Calculated properties

[r2SCAN meta-GGA] Ga5InLa6 (Immm, #71): avg. Bader charge (La) = 1.20 e, avg. Bader charge (In) = -1.07 e, avg. Bader charge (Ga) = -1.23 e
[r2SCAN meta-GGA] RbS4Y (P4/nbm, #125): energy separation between the two highest valence bands = 0.74 eV
[r2SCAN+U] cobalt niobate (P42/mnm, #136): density = 5.48 g/cc; vs experiment: CoNb2O6 (Pbcn): density = 5.56 g/cm³
[r2SCAN meta-GGA] MgZn12 (I4/mmm, #139): width of the hyperbolic frequency range = 0.00 eV, average interband contribution to Im(ε) in the 800–2500 nm range = 87
[r2SCAN meta-GGA] AlHfPt (P-62c, #190): imaginary part of the interband dielectric function at 0.5 eV = 24, imaginary part of the interband dielectric function at 0.75 eV = 21, imaginary part of the interband dielectric function at 1 eV = 25, imaginary part of the interband dielectric function at 1.25 eV = 27, imaginary part of the interband dielectric function at 1.5 eV = 28, imaginary part of the interband dielectric function at 2 eV = 26
[r2SCAN+rVV10] CsHgLiSe2 (I-4m2, #119): ΔE_hull = 0.0 meV per atom, crystal binding energy relative to isolated atoms = 2.77 eV/atom, density = 5.93 g/cc, formation energy E_f calculated with spin–orbit coupling (SOC) = -1.071 eV/atom
[r2SCAN meta-GGA] HfMg3Pd4 (P4/mmm, #123): mean atomic volume = 16.5 Å³ per atom
[r2SCAN+rVV10] Y3Sb2S (Immm), 121Sb Mössbauer spectrum: isomeric shift of Sb referred to InSb = 1.59 mm/s, Sb quadrupole coupling constant = 0.49 mm/s, Sb-site Vzz = -1.12 ×10²¹ V/m², η of the EFG at Sb = 0.72